Computed values

harmonic transition-state theory on RPBE//rev-vdW-DF2 run on cleavage of cyclo[CH(SiCl2)CHCHCHCH]* into C5H5* and SiCl2* on the Si-terminated (021) facet of C49-phase TiSi2 (cell edges a < c < b) finished: base-10 logarithm of the forward reaction rate constant in s⁻¹ at 200 °C = 5.8, base-10 logarithm of the forward reaction rate constant in s⁻¹ at 300 °C = 7.2, base-10 logarithm of the forward reaction rate constant in s⁻¹ at 400 °C = 8.2, 300 °C reverse rate constant per site at unit coverages, log10(k/s⁻¹) = 5.3
DFT (r2SCAN) run on Sb-doped Ge (Fd-3m, 2.0×10²⁰ cm⁻³, 0.463 at.% substitutional Sb), periodic dopant array, charge state q = 0, cell fixed to the undoped r2SCAN lattice, local symmetry -43m (remark: not checked against measurements) finished: average first-shell distance around antimony = 2.634 Å, shift of Sb away from its nominal lattice site = 0.00 Å, mean bond distance between the atom to be replaced and its first neighbours in the perfect host crystal = 2.458 Å
ωB97M-V//ωB97X-D3(BJ) run on gaseous W(CO)5(NH3), name: amminepentacarbonyltungsten finished: contribution of tungsten 5d atomic orbitals to the molecular orbital that loses an electron on vertical ionization = 63 %, contribution of oxygen 2p atomic orbitals to the molecular orbital that loses an electron on vertical ionization = 20 %, contribution of carbon 2p atomic orbitals to the molecular orbital that loses an electron on vertical ionization = 14 %, rms radius of the hole orbital for vertical ionization = 1.9 Å
DFT (PBEsol) run on Te-doped anatase TiO2 (1 Te replacing Ti per 8 f.u.), stress-free, space group Cm (remark: not checked against measurements) finished: min. optical phonon freq. at Γ (24 atoms/cell, no NAC) = 50 cm^-1, highest Γ-point optical phonon frequency (24-atom cell, without LO-TO splitting) = 786 cm^-1
ωB97M-V/C-PCM//B3LYP-D4 run on reaction in water in which H2O2, acting with the H3O⁺ cation, oxidizes the In–As bond of In(OH)2(H2O)-AsH2 (a molecular model of InAs), multi-step oxidation pathway, 3 extra explicit waters, 1 mol L⁻¹ pre-associated etchant (remark: this method missed its lab check; the change with temperature is unreliable; B3LYP-D4 and ωB97M-V disagree, so the saddle may be misplaced; probably too high, as this functional overestimates saddles with a long O-O bond; the metal has fewer neighbors than in many solids, so may react far more easily than its film; the metal may hold too few waters; ωB97M-V's barriers on metals are below measured ones) finished: base-10 logarithm of the per-bond Eyring rate in s⁻¹ at 80 °C and a pre-associated etchant concentration of 1 mol L⁻¹ = -8.4
rev-vdW-DF2 run on adsorbed COOH on the iridium (111) surface already bearing 1.9 methylcyclopentadienyl groups per square nanometer, in-plane cell area 1.61 nm² (remark: this method missed its lab check on clean surfaces; the clean surface's cell may differ in width) finished: adsorption energy relative to that on the clean surface (positive = destabilized) = -0.04 eV
HISS run on N on O's site in amorphous In-Ga-Zn oxide (In:Ga:Zn = 2:1:3) (remark: a learned potential made the glass; not checked against measurements, and a related check on crystals missed) finished: standard deviation of the (+1/-1) charge transition level over sites = 0.36 eV, site-to-site standard deviation of the charge transition level ε(+1/-1) relative to the VBM = 0.33 eV
harmonic transition-state theory on rev-vdW-DF2 run on CH3C(N)(O)N* dissociation to CH3C(O)N* + N* at the (111) surface of copper (remark: this method missed its lab check on barriers) finished: base-10 logarithm of the forward reaction rate constant in s⁻¹ at 200 °C = 11.3, base-10 logarithm of the forward reaction rate constant in s⁻¹ at 300 °C = 11.6, base-10 logarithm of the forward reaction rate constant in s⁻¹ at 400 °C = 11.9, 300 °C reverse rate constant per site at unit coverages, log10(k/s⁻¹) = 0.3